Formula & Space group & Case & Method & Remark & Quadrupole coupling eQVzz/h of ⁹¹Zr [MHz] & Net spin on the atom (in its Voronoi cell) [electrons] \\
\hline
baddeleyite (ZrO2) & - & nearest-neighbor C_{O}–Ga_{Zr} pair, charge +2, spin 1/2, on the O site with 3 Zr at a mean 2.09 Å, about C1 symmetry, nucleus: Zr with 7 O at 2.05 to 2.28 Å, 3.11 Å from the atom with the most spin & r²SCAN on HSE06 geometries & - & -21.1 & 0.007 \\
ordered Hf0.5Zr0.5O2 & No. 7 & nearest-neighbor Sr_{Hf}–H_{i} pair, polar orthorhombic phase, Hf and Zr in alternate (001) planes, charge 0, spin 1/2, about C1 symmetry, nucleus: Zr with 7 O at 2.02 to 2.31 Å, 2.1 Å from the atom with the most spin & DD-PBE0 on HSE06 geometries & this charge is never the stable one & -20.1 & -0.012 \\